{"formula": "yttrium tin sulfide Y5SnS4", "sg": "I4/m, No. 87", "xc": "DFT-PBEsol", "formation enthalpy [eV/atom]": -1.8}
{"formula": "tin zinc oxide Sn2ZnO3", "sg": "Pmn2_1, No. 31", "xc": "r2SCAN+D3(BJ)", "formation enthalpy [eV/atom]": -1.3}
{"formula": "Ta3WRu2 intermetallic", "sg": "Imma, No. 74", "xc": "PET-OMAD-S (machine-learned potential)", "formation enthalpy [eV/atom]": -0.3}
{"formula": "zirconium germanide Zr2Ge", "sg": "I4/mmm, No. 139", "xc": "PET-OMat-S (machine-learned potential)", "formation enthalpy [eV/atom]": -0.7}
{"formula": "VCr5 intermetallic", "sg": "Cmmm, No. 65", "xc": "DFT-PBEsol", "formation enthalpy [eV/atom]": 0.0}
{"formula": "Ti2VSi2Ge", "sg": "Cmmm, No. 65", "xc": "DFT-PBEsol", "formation enthalpy [eV/atom]": -0.5}
{"formula": "Ba3AuAg3 intermetallic", "sg": "C2/m, No. 12", "xc": "DFT-r2SCAN", "formation enthalpy [eV/atom]": -0.4}
{"formula": "SnPt2S2Se4", "sg": "C2/m", "xc": "DFT-r2SCAN", "remark": "doubtful: it includes the strain energy of another functional's geometry", "formation enthalpy [eV/atom]": -0.5}
{"formula": "Pb3CdS4", "sg": "Imm2", "xc": "PET-MAD-S 1.6 (machine-learned potential)", "formation enthalpy [eV/atom]": -0.7}
{"formula": "LiMgRh2Zn2 intermetallic", "sg": "P1, No. 1", "xc": "optPBE-vdW", "remark": "doubtful: it includes the strain energy of another functional's geometry", "formation enthalpy [eV/atom]": -0.4}
{"formula": "bismuth indium selenide BiInSe3", "sg": "Pnma, No. 62", "xc": "PET-MAD-S 1.6 (machine-learned potential)", "formation enthalpy [eV/atom]": -0.6}
{"formula": "niobium ruthenium germanide NbRu3Ge2", "sg": "P4/mmm, No. 123", "xc": "DFT-HSE06", "remark": "doubtful: it includes the strain energy of another functional's geometry", "formation enthalpy [eV/atom]": -0.4}
{"formula": "NaSrLaF6", "sg": "P3", "xc": "PBEsol+D3", "remark": "doubtful: it includes the strain energy of another functional's geometry", "formation enthalpy [eV/atom]": -4.1}
{"formula": "Mn2Co2Ni2Au2N", "sg": "Fmmm, No. 69", "xc": "DFT-HSE06", "remark": "doubtful: it includes the strain energy of another functional's geometry", "formation enthalpy [eV/atom]": -0.1}
{"formula": "lithium strontium bismuth antimonide Li4Sr4BiSb3", "sg": "I4mm, No. 107", "xc": "r2SCAN+rVV10", "remark": "doubtful: it includes the strain energy of another functional's geometry", "formation enthalpy [eV/atom]": -1.1}
{"formula": "scandium bismuth sulfide ScBiS2", "sg": "C2/c, No. 15", "xc": "DFT-r2SCAN", "formation enthalpy [eV/atom]": -1.4}